Formula; Symmetry; Theory; Compression modulus [GPa]
intermetallic SrCa₃Ag₈; C2, No. 5; PET-OMAD-S (machine-learned potential); 53
strontium silicide (Sr₅Si₄); C2/m, No. 12; DFT (PBEsol); 38
intermetallic Pd₃In; Fmmm, No. 69; r2SCAN meta-GGA; 162
intermetallic Ni₃Pd₃AgBi; Amm2, No. 38; PET-OMat-S (machine-learned potential); 141